{"formula": "In₃MgBa₂", "sg": "Fmmm, #69", "xc": "r2SCAN", "spectral width of the indefinite-permittivity range [eV]": 0.00, "mean imaginary part of the interband dielectric function from 800 to 2500 nm": 30}
{"formula": "HfURb₂S₆", "sg": "R-3m, #166", "xc": "r2SCAN+rVV10", "electric field gradient (EFG) V_zz at hafnium nuclei [×10²¹ V/m²]": -5.09, "EFG asymmetry parameter η at the Hf site": 0.00, "size of the Hf NMR quadrupolar coupling C_Q [MHz]": 414, "highest-frequency Hf NQR line [MHz]": 88.8}
{"formula": "C₆H₈Br₂HgN₂", "sg": "P-1, #2", "xc": "r2SCAN+rVV10", "bulk/shear modulus ratio": 2.30, "longitudinal wave speed c_L [km/s]": 2.37, "v_t [km/s]": 1.25, "Debye velocity [km/s]": 1.39, "T_Debye [K]": 180, "minimal lattice thermal conductivity (k_min) [W/mK]": 0.51}
{"formula": "Bi₂AgSbTe₄", "sg": "P2/m, #10", "xc": "r2SCAN+rVV10", "bulk resistivity times mean free path along the axis where the product is largest [×10⁻¹⁶ Ω m²]": 15.0}
{"formula": "SnPt₂La₅", "sg": "I4/mcm, #140", "xc": "r2SCAN", "formation energy [eV per atom]": -0.95}
{"formula": "C₂₂H₃₀O₄S₂Si₂", "sg": "P-1, #2", "xc": "r2SCAN+rVV10", "elastic modulus c44 [GPa]": 4.7, "elastic modulus c55 [GPa]": 4.1, "elastic modulus c66 [GPa]": 8.2, "elastic modulus c14 [GPa]": 3.6, "elastic modulus c15 [GPa]": -1.7, "elastic modulus c16 [GPa]": -6.8}
{"formula": "VPO4·2H2O", "sg": "P21/c", "xc": "r2SCAN+U shifted to the HSE06 gap", "refractive index at 589 nm at 48° to the c axis": 1.66, "589 nm refractive index along an indicatrix axis inclined at 19° to a": 1.68, "index of refraction for b-polarized light (589 nm)": 1.68}
{"formula": "Al₄CuSc", "sg": "Cmcm, #63", "xc": "r2SCAN", "distance between the nearest copper and aluminum atoms [Å]": 2.38, "nearest-neighbour Al–Al distance [Å]": 2.61, "distance between the nearest scandium and aluminum atoms [Å]": 2.85}
{"formula": "C₂₀H₂₂N₂O₁₀", "sg": "P-1, #2", "xc": "r2SCAN+rVV10", "elastic modulus c24 [GPa]": -4.4, "elastic modulus c25 [GPa]": 0.7, "elastic modulus c26 [GPa]": -13.5, "elastic modulus c34 [GPa]": 1.6, "elastic modulus c35 [GPa]": 0.6, "elastic modulus c36 [GPa]": -2.5}
{"formula": "Na₃InP₂O₈", "sg": "C2/m, #12", "xc": "r2SCAN", "modulus of rigidity (G) [GPa]": 44.7, "Young's modulus [GPa]": 113, "Poisson's ratio σ": 0.27, "ρ [g/cc]": 3.74, "hydrostatic bulk modulus [GPa]": 80.4, "universal anisotropy index A^U": 0.60}
{"formula": "MnTiF6", "sg": "R-3", "xc": "r2SCAN+U", "elastic modulus c11 [GPa]": 37.2, "elastic modulus c12 [GPa]": -17.3, "elastic modulus c13 [GPa]": 14.0, "elastic modulus c33 [GPa]": 60.3, "elastic modulus c44 [GPa]": 34.9, "elastic modulus c14 [GPa]": -17.6}
{"formula": "ZnIr₃Ca₃", "sg": "Cmcm, #63", "xc": "r2SCAN", "electric field gradient (EFG) V_zz at zinc nuclei [×10²¹ V/m²]": 9.88, "EFG asymmetry parameter η at the Zn site": 0.94, "size of the Zn NMR quadrupolar coupling C_Q [MHz]": 29.2, "highest-frequency Zn NQR line [MHz]": 7.79}